Simulation summary

[r2SCAN] diffusion of Cu along the Σ9 (221)[11̄0] symmetric tilt grain boundary of fcc Al (remark: this method missed its lab check): energy change on segregation from the lowest-energy site in bulk Al (negative if energetically favourable) = -0.35 eV
[detailed balance with unit sticking on optB88-vdW//rev-vdW-DF2] SiI3OC(CH3)(CHC(CH3)(O)) adsorbed on Si-terminated PtSi(011) (axes b < a < c) (remark: the same calculation in rev-vdW-DF2 missed its lab check on binding energies; a lower, chelated state may have been missed): log10(k_des/s⁻¹) at 200 °C = -10.9, log10(k_des/s⁻¹) at 300 °C = -5.6, log10(k_des/s⁻¹) at 400 °C = -1.8
[LAK on r2SCAN geometries] amorphous indium gallium zinc oxide with an atomic ratio of In:Ga:Zn = 4:2:3, O atom (bonded to 2 In and 1 Ga; 2.92 Å from the defect) at an O vacancy holding one H (charge +1; as H on metal; the missing O was bonded to 1 In, 1 Ga and 1 Zn; nearest metals Ga at 1.8 Å, In at 2.1 Å, Zn at 2.4 Å, In at 3.2 Å and Zn at 3.3 Å) (remark: such values missed their lab check; a learned potential made the glass): ¹⁷O quadrupolar coupling constant C_Q = 4.09 MHz
[scalar-relativistic MP2] an isolated pair of neutral Li and Ru atoms, lowest electronic state found, head-on collision, by centre-of-mass energy (remark: not checked against measurements): apsis of the collision at 1 eV = 1.608 angstrom, apsis of the collision at 3 eV = 1.427 angstrom, apsis of the collision at 10 eV = 1.160 angstrom, apsis of the collision at 30 eV = 0.941 angstrom, apsis of the collision at 100 eV = 0.700 angstrom, apsis of the collision at 300 eV = 0.498 angstrom
[HSE06 + Boltzmann transport with a constant relaxation time] Be₁₂Pd in I4/mmm, r2SCAN-relaxed structure (remark: the same calculation in r2SCAN missed its lab check on Hall coefficients for a constant mean free path; a component's sign depends on the scattering that is assumed): low-field Hall coefficient R_0 for H ∥ a at T = 295 K = 7.31 ×10⁻¹⁰ m³/C, ordinary part of the weak-field Hall coefficient at 295 K for H//c (R_H < 0 if electron-like) = 4.28 ×10⁻¹⁰ m³/C, ordinary R_H at 295 K (low-field limit, directional average, negative if electron-like) = 6.30 ×10⁻¹⁰ m³/C
[ωB97M-V//PBE0-D3(BJ)] the gas-phase reaction PbF → Pb + F (remark: spin-orbit coupling is treated only roughly): DH_298 (bond dissociation enthalpy) = 390.7 kJ mol⁻¹, reaction free energy at 298 K and 1 bar = 366 kJ mol⁻¹, reaction free energy at 500 K and 1 bar = 348 kJ mol⁻¹, reaction free energy at 700 K and 1 bar = 330 kJ mol⁻¹
[harmonic transition-state theory on rev-vdW-DF2] splitting of CHCCHC* into co-products CCHC* and CH* on the (111) face of nickel (remark: this method missed its lab check on barriers): log10 k_f(200 °C) in s⁻¹ = -0.2, log10 k_f(300 °C) in s⁻¹ = 2.1, log10 k_f(400 °C) in s⁻¹ = 3.7, lg(k_rev/s⁻¹) at 300 °C, site-normalised, unit coverages = 5.7
[HSE06 ΔSCF on r2SCAN geometries] bixbyite In₂O₃ in Ia3̄, Sb atom occupying an In lattice site, charge +2, on the In site with 6 O at 2.18 Å, atom: O with 1 Sb at 2.01 Å and 3 In at 2.22 to 2.33 Å, 2.0 Å from the defect (remark: such values missed their lab check): O 1s core-level shift (CLS) referenced to the ideal bulk crystal = 1.41 eV
[ωB97M-V//r2SCAN+rVV10] clean amorphous Al₂O₃, reaction SiMe3(NMe2) → SiMe3* + NMe2* (SiMe3(NMe2) = (dimethylamino)trimethylsilane), surface cell area 1.11 nm² (remark: not checked against measurements; one patch of a glass that a learned potential made): energy of the adsorbed products relative to the separated reactants = -2.23 eV
[HSE06] adsorbed S atom on suspended monolayer GeS with the puckered, black-phosphorus-like structure (remark: such values missed their lab check): trap level E_t − E_v (1-/0) = 2.24 eV, trap depth E_c − E_t (1-/0) = 0.22 eV, Fermi-level position of the 0/-1 charge-state transition, with the vacuum level as zero = -3.35 eV
[r2SCAN + Boltzmann transport] InPd₃ in Pm3̄m (remark: this method missed its lab check): phonon-limited electron mean free path at 295 K, calculated as ρλ divided by the phonon-limited resistivity = 10.0 nm, λ_e (current-weighted, T = 295 K) = 13.0 nm
[rev-vdW-DF2] decomposition of adsorbed CNH to adsorbed NH and adsorbed atomic carbon on Ni/Si-terminated NiSi(111): transition-state C–N bond length for the bond being broken = 1.92 angstrom, magnitude of the imaginary vibrational wavenumber at the saddle point, slab kept rigid = 415 1/cm, net charge on the adsorbate at the saddle point (Bader partitioning) = -2.67 e, zero-point vibrational energy correction to the forward reaction barrier = -0.05 eV
[HSE06 (relaxed in HSE06)] an interstitial O2 molecule in amorphous In-Zn oxide (In:Zn = 2:1), at a site beside a void where it rests at charge 0 as a triplet O2 molecule, with O bonded to Zn at 2.18 Å, In at 2.62 Å, and O bonded to In at 2.59 Å (remark: a learned potential made the glass; not checked against measurements, and a related check on crystals missed; one site in one model): trap depth E_c − E_t (2-/0) = 0.46 eV
[ωB97M-V//r2SCAN+rVV10] SiO₂(101) surface (α-cristobalite) bearing 4.9 OH/nm² as single silanols, reaction O-H* + BCl3 → O-BCl2* + HCl (first ligand exchange), 1.63 nm² supercell (remark: r2SCAN+rVV10 missed its lab check on barriers; a lower path may exist; other bonds change too): transition state energy with respect to the isolated reactants = -0.33 eV, reverse barrier height with respect to the products in their adsorbed state = 0.72 eV
[rev-vdW-DF2] β-Si₃N₄(0001) surface with 6.0 OH/nm² and 6.0 NH/nm², ordered monolayer of the silanetriol C18H40O3Si (O-H* + R-Si(OH)3 → O-Si(OH)2R* + H2O, R = octadecyl), surface density 2 molecules per nm², 1 in each cell (remark: this kind of calculation missed its lab check; such changes were mostly too negative; the silanes aren't cross-linked): vacuum level shift ΔE_vac on coating, excluding band bending = -1.41 eV
[r2SCAN] Cl_i in low-density a-InGaZnO₄ (ρ = 4.75 g/cm³), E_F = E_CBM, with respect to ½Cl₂, site geometry at charge -1: chloride ion, d(Cl–Zn) = 2.36 and 2.37 Å (remark: a learned potential made the glass; not checked against measurements; one site in one model): formation energy in charge state -1 = -1.54 eV